DFT results

- orthorhombic Hf4Be2GeSiTe2 (#25): r2SCAN+rVV10 density 9.53 g/cm³, energy above competing phases -22 meV/atom, cohesive energy 5.62 eV/atom, states at Fermi level 0.26 per eV per atom
- monoclinic Pd5Au2O8 (#12): r²SCAN density 8.79 g/cm³, energy above competing phases 41 meV/atom, cohesive energy 3.73 eV/atom
- tetragonal Si3C (#115): r2SCAN+rVV10 density 2.73 g/cm³, energy above competing phases 410 meV/atom, cohesive energy 5.29 eV/atom, states at Fermi level 0.08 per eV per atom
- monoclinic Ca16Si14BAsN32 (#3): r²SCAN density 3.42 g/cm³, energy above competing phases 44 meV/atom, cohesive energy 5.42 eV/atom
- tetragonal YZr4C4O (#87): r²SCAN density 6.42 g/cm³, energy above competing phases 50 meV/atom, cohesive energy 7.42 eV/atom, states at Fermi level 0.17 per eV per atom
- Tl2GeS4 (P-1): r2SCAN+rVV10 density 5.46 g/cm³, energy above competing phases 22 meV/atom, cohesive energy 3.41 eV/atom
- cubic CuGa(CN)4 (#215): r2SCAN+D4 density 2.15 g/cm³, energy above competing phases 406 meV/atom
- rhombohedral Li3Ti5N8 (#166): r²SCAN density 4.14 g/cm³, energy above competing phases 113 meV/atom, cohesive energy 5.58 eV/atom, states at Fermi level 0.21 per eV per atom
- orthorhombic TiWB2 (#38): r²SCAN density 10.27 g/cm³, energy above competing phases 11 meV/atom, cohesive energy 7.08 eV/atom, states at Fermi level 0.18 per eV per atom
- CrVWO6 (P42nm): r²SCAN density 6.77 g/cm³, energy above competing phases -2 meV/atom, cohesive energy 6.16 eV/atom
- rhombohedral V4Mn3Al (#160): r²SCAN density 6.21 g/cm³, cohesive energy 4.24 eV/atom, states at Fermi level 0.51 per eV per atom
- cubic Ca2Y6SbSe7 (#225): r²SCAN density 5.33 g/cm³, energy above competing phases 14 meV/atom, cohesive energy 5.07 eV/atom, states at Fermi level 0.32 per eV per atom
- Y5Bi4S (R-3m): PBEsol density 7.74 g/cm³, energy above competing phases 46 meV/atom, states at Fermi level 0.27 per eV per atom
- ZrNi4Zn (F-43m): r²SCAN density 8.60 g/cm³, energy above competing phases -21 meV/atom, cohesive energy 4.70 eV/atom, states at Fermi level 0.57 per eV per atom
- tetragonal Nb5AlSb2 (#140): r2SCAN+rVV10 density 8.37 g/cm³, energy above competing phases 10 meV/atom, cohesive energy 5.79 eV/atom, states at Fermi level 0.44 per eV per atom
- rhombohedral Sc2ZrTiN4 (#166): r²SCAN density 5.37 g/cm³, energy above competing phases 32 meV/atom, cohesive energy 6.76 eV/atom, states at Fermi level 0.30 per eV per atom
- orthorhombic InAlN2 (#33): r2SCAN+rVV10 density 5.57 g/cm³, energy above competing phases 10 meV/atom, cohesive energy 4.90 eV/atom
- monoclinic AuSbS2 (#14): r²SCAN density 5.56 g/cm³, energy above competing phases 31 meV/atom, cohesive energy 3.17 eV/atom
- hexagonal MnCo6As4 (#187): r²SCAN density 8.46 g/cm³, energy above competing phases 78 meV/atom, cohesive energy 4.04 eV/atom, states at Fermi level 0.42 per eV per atom
- ZnAl2SnSb4 (I-4): r²SCAN density 4.94 g/cm³, cohesive energy 2.93 eV/atom
- ZnNi9Si2AsO16 (R-3m): r2SCAN+U density 5.80 g/cm³, energy above competing phases 73 meV/atom, states at Fermi level 0.35 per eV per atom
- tetragonal Li7MgCu4Ge3Si (#111): r2SCAN+rVV10 density 4.59 g/cm³, energy above competing phases 12 meV/atom, cohesive energy 3.22 eV/atom, states at Fermi level 0.22 per eV per atom
- chalcopyrite magnesium germanium phosphide: r²SCAN density 2.99 g/cm³, energy above competing phases 5 meV/atom, cohesive energy 3.50 eV/atom [expt.: MgGeP2 (sphalerite, F-43m): density = 2.92 g/cm³ (298 K, X-ray)]
- rhombohedral BiMoN3 (#161): r²SCAN density 8.66 g/cm³, energy above competing phases 408 meV/atom, cohesive energy 4.30 eV/atom
- orthorhombic Sr2NiO3 (#71): r²SCAN density 5.54 g/cm³, energy above competing phases -26 meV/atom, cohesive energy 5.19 eV/atom
- cubic phosphorus trifluoride (PF3) (#198): r2SCAN+rVV10 density 2.11 g/cm³, energy above competing phases 46 meV/atom, cohesive energy 4.03 eV/atom
- trigonal Zn2InAsSe2 (#156): r2SCAN+rVV10 density 5.41 g/cm³, energy above competing phases 44 meV/atom, cohesive energy 3.04 eV/atom
- LiAlGe5 (C2): r2SCAN+rVV10 density 4.29 g/cm³, energy above competing phases 100 meV/atom, cohesive energy 3.72 eV/atom
- tetragonal Ni3As (#82): PBEsol density 9.02 g/cm³, energy above competing phases 33 meV/atom, states at Fermi level 0.53 per eV per atom
- monoclinic Sc6Ir2O (#14): r²SCAN density 6.65 g/cm³, energy above competing phases 35 meV/atom, cohesive energy 5.88 eV/atom, states at Fermi level 0.72 per eV per atom
- RbAu3SnSi2Te6 (P3): r2SCAN+rVV10 density 6.42 g/cm³, energy above competing phases 38 meV/atom, cohesive energy 3.35 eV/atom
- orthorhombic Ba4SrRh2Pd2Ge4H5F (#44): PBEsol density 6.14 g/cm³, states at Fermi level 0.27 per eV per atom